Computed values

ScIrSb (space group F-43m), (111) surface, slab: large by r2SCAN -> adsorption energy E$_{ads}$ of C at the r2SCAN level 2.83 eV, adsorption energy E$_{ads}$ of O at the r2SCAN level -1.41 eV, r2SCAN-calculated ΔΔE_ads(C − O) 4.238 eV